{"formula": "α-cristobalite SiO2(101) with 4.9 single silanols per nm²", "case": "C atom (in a molecule with no bond to the surface; bonded to 3 C) of intact adsorbed benzaldehyde, coverage 0.61 per nm²", "xc": "r2SCAN+rVV10", "shortest C–C bond [Å]": 1.40, "longest C–C bond [Å]": 1.45, "vertical position with respect to the top non-H surface atom prior to adsorption [Å]": 1.9}
{"formula": "bare diamond(100), with symmetric dimers (2×1)", "case": "surface C atom (bonded to 4 C; 0.7 Å below the surface's top heavy atom; one of 16 alike)", "xc": "r2SCAN+rVV10", "shortest C–C bond [Å]": 1.51, "longest C–C bond [Å]": 1.57}